Task: estimate the HSE06-D3(BJ)//r²SCAN+rVV10 result for the reaction O-H* + GaEt3 → O-GaEt2* + C2H6 (first ligand exchange) on α-cristobalite SiO2(101) with 4.9 Q3 silanols (single Si-OH) per nm² (1.63 nm² cell) (remark: not checked against measurements).
Answer: adsorption energy prior to reaction, negative for binding -1.01 eV, reaction energy after desorption of the gaseous product, relative to the separated reactants -1.51 eV, overall reaction energy at the best site found, separated reactants to separated products -1.86 eV, pre-desorption reaction energy, from separated reactants to adsorbed products -1.87 eV and energy required to desorb the gaseous product 0.36 eV

Q: What does r²SCAN+rVV10 give for the reaction SiHCl3(g) → SiCl3* + H* (dissociative adsorption) at the two atoms of the upper terrace's last dimer (bare Si and bare Si) on 2×1-reconstructed Si(001) with rebonded SB steps, otherwise H-terminated (4.73 nm² cell) (remark: not checked against measurements)?
A: The adsorption energy prior to reaction, negative for binding is -0.34 eV and the E(product) − E(separated reactants) is -2.44 eV.